Simulation summary

PET-OMat-S (machine-learned potential) run on IrGe in P2₁/c, monoclinic (remark: without LO-TO splitting) finished: highest zone-center phonon = 274 cm-1
SevenNet-l3i5 (machine-learned potential) run on Ga₄P₂AsSb in P3m1, trigonal (remark: without LO-TO splitting) finished: highest zone-center phonon = 331 cm-1
PET-OMAD-S+D3(BJ) (machine-learned potential) run on KMgBi in P4/nmm, tetragonal (remark: without LO-TO splitting) finished: highest zone-center phonon = 256 cm-1
vdW-DF-cx run on PoAsBr in P3m1, trigonal (remark: without LO-TO splitting) finished: highest zone-center phonon = 206 cm-1
MACE-MPA-0 (machine-learned potential) run on Ni₃Co₂ in C2/c, monoclinic (remark: without LO-TO splitting) finished: highest zone-center phonon = 281 cm-1
SevenNet-0 (machine-learned potential) run on Bi₄SiSe₈ in F4̄3m, cubic (remark: without LO-TO splitting) finished: highest zone-center phonon = 326 cm-1
PBEsol run on NbMo₈ in I4/mmm, tetragonal (remark: without LO-TO splitting) finished: highest zone-center phonon = 270 cm-1
MACE-MPA-0 (machine-learned potential) run on Hf₃ZrP₄O₂ in Amm2, orthorhombic (remark: without LO-TO splitting) finished: highest zone-center phonon = 673 cm-1